Calculated properties

Compound & Space group & Case & Method & Result \\
\hline
tetragonal V5Ru4Ir & P4/mmm, tetragonal & Mössbauer signal from 193Ir nuclei & r2SCAN & quadrupole splitting (Ir) 0.86 mm/s; field gradient Vzz (Ir) 5.58 ×10²¹ V/m²; field gradient's asymmetry (Ir) 0.00 \\
RhIrP6 & C2/m & 193Ir Mössbauer spectrum & r2SCAN & quadrupole splitting (Ir) -0.63 mm/s; field gradient Vzz (Ir) -4.06 ×10²¹ V/m²; field gradient's asymmetry (Ir) 0.23 \\
tetragonal Ag2AuZn & P4/mmm, tetragonal & Mössbauer signal from 197Au nuclei & r2SCAN & quadrupole splitting (Au) -0.90 mm/s; field gradient Vzz (Au) -8.50 ×10²¹ V/m²; field gradient's asymmetry (Au) 0.00 \\
orthorhombic Cs2Au2GeS4 & Fddd, orthorhombic & Mössbauer signal from 197Au nuclei & r²SCAN+rVV10 & quadrupole splitting (Au) -5.72 mm/s; field gradient Vzz (Au) -52.6 ×10²¹ V/m²; field gradient's asymmetry (Au) 0.39 \\
trigonal Cs2LiIrBr6 & P-3m1, trigonal & Mössbauer signal from 193Ir nuclei & r²SCAN+rVV10 & quadrupole splitting (Ir) 0.05 mm/s; field gradient Vzz (Ir) 0.34 ×10²¹ V/m²; field gradient's asymmetry (Ir) 0.00 \\
trigonal ScAgAu2Al2 & P-3m1, trigonal & Mössbauer signal from 197Au nuclei & r2SCAN & quadrupole splitting (Au) 1.91 mm/s; field gradient Vzz (Au) 18.0 ×10²¹ V/m²; field gradient's asymmetry (Au) 0.00 \\
orthorhombic Rb2AuSb & Cmcm, orthorhombic & Mössbauer signal from 197Au nuclei & r²SCAN+rVV10 & quadrupole splitting (Au) -5.28 mm/s; field gradient Vzz (Au) -49.7 ×10²¹ V/m²; field gradient's asymmetry (Au) 0.07 \\
orthorhombic Sc2RhIrAl4 & Amm2, orthorhombic & Mössbauer signal from 193Ir nuclei & r2SCAN & quadrupole splitting (Ir) -1.56 mm/s; field gradient Vzz (Ir) -10.1 ×10²¹ V/m²; field gradient's asymmetry (Ir) 0.04 \\
orthorhombic Pd2IrO6 & Pnnm, orthorhombic & Mössbauer signal from 193Ir nuclei & r2SCAN & quadrupole splitting (Ir) -3.22 mm/s; field gradient Vzz (Ir) -20.0 ×10²¹ V/m²; field gradient's asymmetry (Ir) 0.53 \\
PdAu & Pmma & 197Au Mössbauer spectrum & r2SCAN & quadrupole splitting (Au) 0.14 mm/s; field gradient Vzz (Au) 1.20 ×10²¹ V/m²; field gradient's asymmetry (Au) 0.86 \\
hexagonal Zr3PdAu2Al3 & P-62m, hexagonal & Mössbauer signal from 197Au nuclei & r2SCAN & quadrupole splitting (Au) -1.76 mm/s; field gradient Vzz (Au) -16.6 ×10²¹ V/m²; field gradient's asymmetry (Au) 0.00 \\
rhombohedral ScMg2Au2Zn2 & R-3m, rhombohedral & Mössbauer signal from 197Au nuclei & r2SCAN & quadrupole splitting (Au) 2.49 mm/s; field gradient Vzz (Au) 23.5 ×10²¹ V/m²; field gradient's asymmetry (Au) 0.00 \\
Y3Mg3PdCuAu & P-6 & 197Au Mössbauer spectrum & r2SCAN & quadrupole splitting (Au) 2.23 mm/s; field gradient Vzz (Au) 21.0 ×10²¹ V/m²; field gradient's asymmetry (Au) 0.00 \\
monoclinic Ba3SrIr2O9 & C2/c, monoclinic & Mössbauer signal from 193Ir nuclei & r2SCAN & quadrupole splitting (Ir) 3.35 mm/s; field gradient Vzz (Ir) 21.6 ×10²¹ V/m²; field gradient's asymmetry (Ir) 0.16 \\
CaScAu2 & P4/mmm & 197Au Mössbauer spectrum & r2SCAN & quadrupole splitting (Au) -2.04 mm/s; field gradient Vzz (Au) -17.2 ×10²¹ V/m²; field gradient's asymmetry (Au) 0.87 \\
cubic ZrCoIrAl & F-43m, cubic & Mössbauer signal from 193Ir nuclei & r2SCAN & quadrupole splitting (Ir) -0.13 mm/s; field gradient Vzz (Ir) -0.86 ×10²¹ V/m²; field gradient's asymmetry (Ir) 0.00 \\
La4IrPtAu2 & P2/m & 193Ir Mössbauer spectrum & r2SCAN & quadrupole splitting (Ir) -0.92 mm/s; field gradient Vzz (Ir) -5.92 ×10²¹ V/m²; field gradient's asymmetry (Ir) 0.27 \\
tetragonal ordered Mg0.5Zn0.5Au & P4/mmm, tetragonal & Mössbauer signal from 197Au nuclei & r2SCAN & quadrupole splitting (Au) -0.62 mm/s; field gradient Vzz (Au) -5.24 ×10²¹ V/m²; field gradient's asymmetry (Au) 0.84 \\
tetragonal BaIr2GeP & I4mm, tetragonal & Mössbauer signal from 193Ir nuclei & r2SCAN & quadrupole splitting (Ir) 1.88 mm/s; field gradient Vzz (Ir) 11.9 ×10²¹ V/m²; field gradient's asymmetry (Ir) 0.41 \\
monoclinic iridium(IV) iodide & C2/m, monoclinic & Mössbauer signal from 193Ir nuclei & r²SCAN+rVV10 & quadrupole splitting (Ir) 0.68 mm/s; field gradient Vzz (Ir) 4.24 ×10²¹ V/m²; field gradient's asymmetry (Ir) 0.53 \\
tetragonal Ti2Ir2Sn & P4/mbm, tetragonal & Mössbauer signal from 193Ir nuclei & r2SCAN & quadrupole splitting (Ir) -1.79 mm/s; field gradient Vzz (Ir) -10.8 ×10²¹ V/m²; field gradient's asymmetry (Ir) 0.65 \\
La2Pt4AuSi3 & P-4m2 & 197Au Mössbauer spectrum & r2SCAN & quadrupole splitting (Au) 1.44 mm/s; field gradient Vzz (Au) 13.6 ×10²¹ V/m²; field gradient's asymmetry (Au) 0.00 \\
orthorhombic IrGaGe2 & Cmcm, orthorhombic & Mössbauer signal from 193Ir nuclei & r2SCAN & quadrupole splitting (Ir) 0.70 mm/s; field gradient Vzz (Ir) 4.51 ×10²¹ V/m²; field gradient's asymmetry (Ir) 0.23 \\
Sc5Mg4Au & P4/mmm & 197Au Mössbauer spectrum & r2SCAN & quadrupole splitting (Au) -1.50 mm/s; field gradient Vzz (Au) -14.1 ×10²¹ V/m²; field gradient's asymmetry (Au) 0.00 \\
tetragonal CuAu2InTe4 & I-42m, tetragonal & Mössbauer signal from 197Au nuclei & r²SCAN+rVV10 & quadrupole splitting (Au) -0.47 mm/s; field gradient Vzz (Au) -4.43 ×10²¹ V/m²; field gradient's asymmetry (Au) 0.00 \\